Computed values

PBEsol run on MoSi2-type Au2Al (I4/mmm), (101) surface, 6.2 Å film finished: density of states within about 0.2 eV of the Fermi level = 0.365 states/eV per atom
r2SCAN+SOC run on rhombohedral RhPt3Al4 (R3, No. 146), Zn_Pt center, 1 out of 12 finished: density of states within about 0.4 eV of the Fermi level = 0.332 states/eV per atom
rev-vdW-DF2 run on monoclinic Sb2TeSe2 (C2/m, No. 12) finished: energy of formation = -0.23 eV per atom
r2SCAN+rVV10 run on W7Ni6 (R-3m), (10-11) surface, 12.2 Å film finished: density of states within about 0.2 eV of the Fermi level = 0.931 states/eV per atom
r2SCAN+rVV10 run on monoclinic InGa2AlO6 (C2/c, No. 15) finished: mean electron mass = 0.28 electron masses
PBEsol+DMFT run on hexagonal Y6FeIn2 (P-62m, No. 189), Ga_In center, 1 out of 6 finished: largest lasting moment of a d shell in the paramagnet = 0.535 μB, largest instantaneous moment of a d shell = 1.953 μB
SOGGA run on tetragonal W4PtCuAl10 (I4/mmm, No. 139), Fe_Al center (next to 8 Al and 4 W), 5% Fe doping finished: density of states within about 0.4 eV of the Fermi level = 0.454 states/eV per atom, spin polarisation near the Fermi level = -7.15 %, net spin moment of the cell = 4.007 μB, largest spin moment on one atom = 2.714 μB
r2SCAN run on tetragonal MgSeO4 (I-4, No. 82) (remark: without LO-TO splitting) finished: top optical phonon = 915 cm⁻¹
HSE06 run on Cd5S3Te2 (R3m), I substituting for S (site 2 of 3), 1 in 12 finished: calculated widest gap near the Fermi level = 0.485 eV, calculated gap between filled and empty levels = 0.000 eV [experiment: CdS0.6Te0.4 (alloy): optical gap = 1.54 eV (film, direct allowed transition, Tauc plot)]
r2SCAN run on BaCu2In (P63/mmc), (10-10) surface, 11.7 Å film (remark: doubtful) finished: density of states within about 0.2 eV of the Fermi level = 0.558 states/eV per atom
r2SCAN run on tetragonal CuFeSb(100) slab (P4/nmm, No. 129), 5.8 Å thick film finished: net moment = 0.95 μB per atom
PET-OMat-S (machine-learned potential) run on orthorhombic Zr3Pt4Si4 (Immm, No. 71) finished: energy of formation = -1.03 eV per atom
r2SCAN run on CdI2-type SiS2 (P-3m1), Ru substituting for Si, 1 in 9 (remark: doubtful: it includes the strain energy of another functional's geometry) finished: substitution energy = 0.94 eV
HSEsol run on 211 MAX phase Hf2AlC(11-20) slab, 8.1 Å thick film finished: work function = 3.18 eV
WC run on rhombohedral K8Na3Tl13 (R-3m, No. 166), v_K⁰ center (12-fold site), pure-element reservoirs, 24-atom supercell (remark: doubtful: it includes the strain energy of another functional's geometry) finished: defect formation energy = 0.97 eV
r2SCAN+D3(BJ) run on trigonal PtSSe (P-3m1, No. 164), 2D sheet, 3-layer slab finished: mean distance to the nearest neighbour = 2.438 Å, height between the outermost atoms = 13.14 Å, mean spacing of the layers = 5.291 Å